Computed values

trigonal ordered CuAl0.5Ga0.5O2 (P-3m1) by DFT-r2SCAN -> conduction-band effective mass 0.57 m₀
rhombohedral ordered In0.4Ga0.2Al0.4N (R3m) by DFT-PBE -> conduction-band effective mass 0.13 m₀
trigonal BInN2 (P3m1) by DFT (LDA) -> conduction-band effective mass 0.17 m₀
AlNbO4 (I-4m2) by DFT-PBEsol (remark: doubtful) -> conduction-band effective mass 0.53 m₀
Mg3ZnO4 (Pm-3m), -4.5% uniaxial strain along [111] by DFT (LDA) -> conduction-band effective mass 0.27 m₀
tetragonal Al2LaO6Sc (I-42m) by WC -> conduction-band effective mass 1.30 m₀
CdZnSSe (P3m1), -2% biaxial strain in the (0001) plane by DFT-PBE -> conduction-band effective mass 0.11 m₀
Ge2SSe (P21/m), +4.5% shear strain between [100] and [010] by DFT-PBE -> conduction-band effective mass 0.24 m₀
SnSiC2 (P63mc), +1.5% shear strain between [1-100] and [0001] by revPBE (remark: doubtful) -> conduction-band effective mass 0.31 m₀
4H-SiC (P63mc), +2.4% uniaxial strain along [1-100] by DFT-PBE (remark: doubtful: the result may have an error that comes from the set-up or the analysis) -> conduction-band effective mass 0.34 m₀; vs measured: unstrained SiC (4H, P63mc): electron mass 0.36 m_e (300 K)
CuAu-ordered Ga2PAs (P-4m2) by DFT (LDA) (remark: doubtful) -> conduction-band effective mass 0.31 m₀
rhombohedral ordered InGa0.5Al0.5O3 (R3) by DFT-PBE -> conduction-band effective mass 0.21 m₀
In4SeS3 (Pm) by DFT-PBEsol -> conduction-band effective mass 0.23 m₀
rhombohedral Al4As4CdS (R3m) by SCAN -> conduction-band effective mass 0.34 m₀
monoclinic ordered Sn0.5Ge0.5Se0.125Te0.875 (Cm) by DFT-r2SCAN (remark: doubtful) -> conduction-band effective mass 0.22 m₀
rhombohedral YAlO3 (yttrium orthoaluminate) (R32) by optB86b-vdW -> conduction-band effective mass 0.49 m₀